Computed values

compound	symmetry	system	functional	remark	result
monoclinic Sr₂ScSbO₆	-	temperature: 100	Boltzmann equation in r2SCAN	-	BTE-calculated mean phonon thermal conductivity κ_ph at 100 K using the r²SCAN functional 11.27 W/m·K; 100 K lattice thermal conductivity (LTC) in the lowest-κ direction from r2SCAN Boltzmann transport calculations 10.17 W/m·K; max-to-min anisotropy ratio of the phonon thermal conductivity at 100 K from r²SCAN BTE calculations 1.25; average frequency-normalised phonon linewidth at 100 K (Boltzmann transport, r2SCAN) 0.60 %; fractional contribution of intermode tunnelling to κ_ph at T = 100 K from the phonon Boltzmann equation in r2SCAN 1.30 %
Ba₃Mn₂O₈	R-3m	temperature: 100, grain: 150	Boltzmann equation in r2SCAN	without scattering by spins	BTE-calculated mean phonon thermal conductivity κ_ph at 100 K using the r²SCAN functional 2.71 W/m·K; 100 K lattice thermal conductivity (LTC) in the lowest-κ direction from r2SCAN Boltzmann transport calculations 2.47 W/m·K; max-to-min anisotropy ratio of the phonon thermal conductivity at 100 K from r²SCAN BTE calculations 1.30; orientationally averaged lattice thermal conductivity κ_lat for 150 nm grains at 100 K from the Boltzmann transport equation with r2SCAN 2.01 W/m·K